DFT results

Compound, Symmetry, Case, Functional, Remark, Specific surface energy [J/m²]
CaNi2In2, C2/m, "(010)-oriented surface, 8.0-Å-thick slab", HSE, doubtful: it includes the strain energy of another functional's geometry, 1.01
Ir5Co4, I4/mmm, "(100) surface, 7.8 Å film", optB88-vdW, not the ground state; doubtful: it includes the strain energy of another functional's geometry, 3.21
FeRh2Al8, Immm, "(001)-oriented surface, 5.3-Å-thick slab", HSE, not the ground state; doubtful: it includes the strain energy of another functional's geometry, 1.83
Cd2Zn3SSe4, C2, "(100) surface, 4.6 Å film", r2SCAN+D4, doubtful: it includes the strain energy of another functional's geometry, 0.72
LiCaBi, Pnma, "(100) surface, 3.8 Å film", GGA-PBEsol, -, 0.61
Nb5CrMn4, P4/mmm, "(110)-oriented surface, 6.4-Å-thick slab", GGA-PBEsol, -, 2.88
VNiGe, P21/m, "(010) surface, 4.0 Å film", HSE, doubtful: it includes the strain energy of another functional's geometry, 2.01
CrB-type niobium monoboride, Cmcm, "(100)-oriented surface, 8.2-Å-thick slab", r²SCAN, -, 4.03
MnNi3Zn2, P-3m1, "(10-10) surface, 7.0 Å film", HSE12, doubtful: it includes the strain energy of another functional's geometry, 1.84
KGdS2, R-3m, "(11-20) surface, 8.1 Å film", DFT-LDA, doubtful: it includes the strain energy of another functional's geometry, 0.85
Ni2As, Fm-3m, "(111) surface, 6.2 Å film", BLYP, doubtful: it includes the strain energy of another functional's geometry, 0.37
ZrPtGa2, Pnma, "(001)-oriented surface, 9.8-Å-thick slab", HSE12, doubtful: it includes the strain energy of another functional's geometry, 2.06
AgSn, I4/m, "(110)-oriented surface, 22.5-Å-thick slab", PET-OMat-S (machine-learned potential), -, 0.36
BaMgO2, Pnma, "(010)-oriented surface, 6.9-Å-thick slab", DFT-LDA, doubtful: it includes the strain energy of another functional's geometry, 1.11
Au4Ag3In2, C2/m, "(001)-oriented surface, 8.4-Å-thick slab", r2SCAN+SOC, -, 1.00
YRh4Ge2, P4_2/mnm, "(001)-oriented surface, 5.8-Å-thick slab", PET-OMAD-S (machine-learned potential), -, 2.05
TlO3Cl, R3m, "(11-20)-oriented surface, 6.0-Å-thick slab", GAM, doubtful: it includes the strain energy of another functional's geometry, 0.11
La3AuS6, P-1, "(110)-oriented surface, 3.6-Å-thick slab", PBEsol+D3, doubtful: it includes the strain energy of another functional's geometry, 0.75
AuCu5, Cmmm, "(010)-oriented surface, 11.0-Å-thick slab", PET-MAD-S 1.6 (machine-learned potential), -, 1.88
SrCuZn2Ga, Imm2, "(010)-oriented surface, 8.5-Å-thick slab", vdW-DF3-opt1, doubtful: it includes the strain energy of another functional's geometry, 1.02
Ti6CrGa5, Immm, "(001) surface, 6.0 Å film", SevenNet-0 (machine-learned potential), -, 1.43
LaScCu4, P6/mmm, "(10-10)-oriented surface, 3.7-Å-thick slab", r²SCAN, -, 1.57
CoPtCu, I4mm, "(100)-oriented surface, 10.6-Å-thick slab", HSE, doubtful: it includes the strain energy of another functional's geometry, 1.95
SrAlSiH, P3m1, "(11-20)-oriented surface, 8.4-Å-thick slab", r²SCAN, -, 1.00
Zr2Ti3Si4, P21/c, "(010) surface, 6.8 Å film", MACE-MPA-0 (machine-learned potential), -, 2.27
CaF2-type platinum dialuminide, -, "(311)-oriented surface, 14.2-Å-thick slab", BEEF-vdW, doubtful: it includes the strain energy of another functional's geometry, 1.69
TaNbWSi6, Fmm2, "(010)-oriented surface, 8.0-Å-thick slab", r²SCAN, -, 2.12
SrYSb, I4/mmm, "(100)-oriented surface, 9.5-Å-thick slab", r²SCAN, -, 0.76
La2Sb, P4/nmm, "(101) surface, 16.4 Å film", HSE03, doubtful: it includes the strain energy of another functional's geometry, 0.95
GaAlBAs3, Imm2, "(100)-oriented surface, 11.3-Å-thick slab", DFT-LDA, doubtful: it includes the strain energy of another functional's geometry, 0.83
ZrS2, Fd-3m, "(001) surface, 12.9 Å film", r²SCAN, -, 0.55
ordered PbS0.2Se0.8, I4/m, "(001)-oriented surface, 12.1-Å-thick slab", N12, doubtful: it includes the strain energy of another functional's geometry, 0.12